Simulation summary

Pt3SnSeS7 [Cm], neutral F interstitial, 24-atom cell, from the pure elements by rVV10 (remark: doubtful: it relaxed to a cell whose proportions differ from the given one's by over 8%) => defect formation enthalpy ΔH_f -0.78 eV
PtTa2S6 [C2/m], As substituting for S (site 1 of 3), 1 in 18 by HSE06+D3(BJ) (remark: doubtful: it includes the strain energy of another functional's geometry) => substitution energy 1.96 eV
hexagonal Pd3Ni3Ge2Si [P-62m], (10-10) facet, 10.7-Å-thick slab by hybrid DFT (HSE06) => DOS near E_F (about ±0.2 eV) 0.272 states/eV per atom
monoclinic In6GaTe4Se3 [Cm], P replacing Se (site 3 of 3), site fraction 1/9 by DFT (r2SCAN) => DOS near E_F (about ±0.4 eV) 0.372 states/eV per atom
hexagonal Cu3Al [P6_3/mmc], (0001) facet, 8.4-Å-thick slab by r2SCAN+D3(BJ)-ATM => WF 4.79 eV
trigonal ZrMo2SiC4 [P3m1], (11-20) facet, 6.8-Å-thick slab by DFT (PBEsol) => E_surf 2.19 J/m^2
tetragonal ZrTa2N [P4/nmm], C replacing N, site fraction 1/8 by DFT (r2SCAN) => DOS near E_F (about ±0.4 eV) 0.606 states/eV per atom
tetragonal FeCoNi4S8 [I-4m2], neutral Co self-interstitial, 28 atoms/cell by DFT (PBEsol) => DOS near E_F (about ±0.4 eV) 0.512 states/eV per atom
ScHfCoZn [P4mm], (110) surface, 4.5 Å film by PBEsol+DMFT => calculated band-gap energy 0.00 eV
hexagonal SiO2 [P6_322], Li replacing Si, site fraction 1/12 by optB88-vdW => net spin magnetic moment per cell 3 μB, largest local spin magnetic moment μ_spin 0.583 μB
orthorhombic Sr5Bi3O [Fmmm], neutral Sr vacancy defect (site 3 of 3), 36-atom host supercell, chemical potentials taken from the elemental phases by hybrid DFT (HSE06) (remark: doubtful: it includes the strain energy of another functional's geometry) => defect formation enthalpy ΔH_f 2.80 eV
Ag2GaAlO4 [I-4] by DFT (PBEsol) (remark: doubtful: the gap is so narrow that the bands may be inverted) => CBM effective mass 0.23 m0